{"compound": "monoclinic O5Ti2Tl2", "space_group": "C2/m", "method": "r²SCAN+U+rVV10", "formation energy [eV/atom]": -2.43}
{"compound": "tetragonal B2Co3Fe3Sb", "space_group": "P42/mcm", "method": "PBEsol", "formation energy [eV/atom]": -0.16}
{"compound": "Co2Ge3", "space_group": "P-3m1", "method": "r2SCAN", "formation energy [eV/atom]": 0.06}
{"compound": "orthorhombic Ca3Ge5La2", "space_group": "Cmcm", "method": "r2SCAN", "formation energy [eV/atom]": -0.81}